Computed values

CaFeC in P4/nmm, no. 129, (100) slab, 12.0 Å film
functional: HSE06
remark: doubtful: it includes the strain energy of another functional's geometry
surface energy σ: 1.47 J/m2

RhPt3Pd3 in R-3
functional: SevenNet-0 (machine-learned potential)
average volume per atom: 15.4 A^3/atom

MgZn2O3 in P-3m1, no. 164, neutral zinc antisite on the magnesium site, 48-atom cell, from the pure elements
functional: HSE06
remark: doubtful: it includes the strain energy of another functional's geometry
ΔE_f: 2.76 eV

MgScZr in P4/nmm, neutral Zr-on-Sc antisite, 24-atom cell, from the pure elements
functional: LDA
remark: doubtful: it includes the strain energy of another functional's geometry
ΔE_f: 0.15 eV

Ca2PtAl3 in P63/mmc, no. 194, neutral calcium vacancy, 36-atom cell, from the pure elements
functional: r²SCAN
ΔE_f: 2.02 eV

Y6RuSb2 in P-62m
functional: WC
remark: doubtful: it includes the strain energy of another functional's geometry
formation energy: -0.72 eV atom⁻¹

Rb4Cd4O2SeS3 in P1
functional: HSE06
formation energy: -1.06 eV atom⁻¹

Ca2Ti2S3O3 in Fmm2, no. 42
functional: r²SCAN
formation energy: -2.57 eV atom⁻¹

La2CoCuO6 in R-3, no. 148
functional: GGA-PBEsol
formation energy: -2.22 eV atom⁻¹

Ca2Pt4AgGa3 in P-4m2, neutral Ca interstitial, 40-atom cell, from the pure elements
functional: HSE06
remark: doubtful: it includes the strain energy of another functional's geometry
ΔE_f: 1.41 eV

HfAuIn in P-6m2
functional: MACE-MPA-0 (machine-learned potential)
formation energy: -0.28 eV atom⁻¹

Ba3SrAu4Sn2 in C2, no. 5
functional: SCAN+rVV10
average DOS within approximately ±0.4 eV of the Fermi level: 0.375 states/eV per atom

WCr4Ga in F-43m, no. 216
functional: MVS
average DOS within approximately ±0.4 eV of the Fermi level: 0.674 states/eV per atom

HfTiSi2O8 in Immm, no. 71, (010) slab, 9.4 Å film
functional: TASK
ionization energy: 7.76 eV

CdHgS2 in Pna21, no. 33, (100) slab, 7.2 Å film
functional: r²SCAN
surface energy σ: 0.29 J/m2

InGa3, (100) surface slab, about 8 Å thick ({110} on the underlying tetragonal axes), with Pd for the outermost Ga
functional: GGA-PBEsol
average DOS within approximately ±0.2 eV of the Fermi level: 0.431 states/eV per atom

CoPtNi3Al3 in P4mm, no. 99
functional: PET-OMat-S (machine-learned potential)
remark: without LO-TO splitting
highest optical phonon frequency at Γ: 357 cm^-1

RbSc5Se8 in C2/m
functional: PET-OMat-S (machine-learned potential)
average volume per atom: 26.3 A^3/atom

Hf8B5C3 in I4/mmm, no. 139
functional: GGA-PBEsol
average volume per atom: 13.1 A^3/atom

BaLaNi2As2 in P-3m1, no. 164, (11-20) slab, 8.2 Å film
functional: MS1
workfunction: 3.16 eV

Zr2C in R-3m, no. 166, (10-11) slab, 11.3 Å film
functional: GGA-PBEsol
workfunction: 3.23 eV

Pd2Se3 in R-3c, no. 167, (0001) slab, 8.2 Å film
functional: r²SCAN
average nearest-neighbor distance ⟨d_NN⟩: 2.533 Å
vertical distance between the film's topmost and bottommost nuclei: 5.564 Å
shortest interatomic distance d_min: 2.508 Å

Ba2ThAg2Se5 in C2/m, no. 12, rubidium substituting for barium, 1 in 6
functional: r2SCAN+D3(BJ)
remark: doubtful
ΔE_sub: 2.96 eV

Hf2ZrCo3 in P4/mmm, no. 123, (110) slab, 8.8 Å film
functional: r²SCAN
remark: doubtful
surface energy σ: 2.15 J/m2